First-principles data

YLuCaO<sub>4</sub> (space group Pnma, orthorhombic)
functional: HSE06
theoretical E<sub>g</sub>^SOC: 5.05 eV

Zr<sub>3</sub>HfSr<sub>2</sub>Ba<sub>2</sub>O<sub>12</sub> (space group P2<sub>1</sub>, monoclinic)
functional: HSE06
theoretical E<sub>g</sub>^SOC: 5.04 eV

AgBi<sub>8</sub>Sc<sub>7</sub>B<sub>16</sub>O<sub>48</sub> (space group P1, triclinic)
functional: r2SCANh
theoretical E<sub>g</sub>^SOC: 1.44 eV
mass density: 5.51 g/cm³
energy relative to the most stable decomposition products: 21 meV per atom

Al<sub>17</sub>Zn<sub>6</sub>LiTe<sub>32</sub> (space group P-4, tetragonal)
functional: HSE06
theoretical E<sub>g</sub>^SOC: 2.23 eV
mass density: 4.70 g/cm³
energy relative to the most stable decomposition products: 4 meV per atom

Ta<sub>3</sub>CuSr<sub>4</sub>O<sub>12</sub> (space group P2<sub>1</sub>/c, monoclinic)
functional: HSE06
theoretical E<sub>g</sub>^SOC: 1.31 eV

Nb<sub>3</sub>Hg<sub>2</sub>AgO<sub>10</sub> (space group P3m1, trigonal)
functional: HSEsol
theoretical E<sub>g</sub>^SOC: 1.55 eV
mass density: 7.49 g/cm³

Ba<sub>24</sub>LiSb<sub>6</sub>I<sub>29</sub> (space group Cm, monoclinic)
functional: HSEsol
theoretical E<sub>g</sub>^SOC: 0.43 eV
mass density: 4.37 g/cm³
energy relative to the most stable decomposition products: 37 meV per atom

Tl6W2TeO18 (space group P321)
functional: HSE06
theoretical E<sub>g</sub>^SOC: 1.95 eV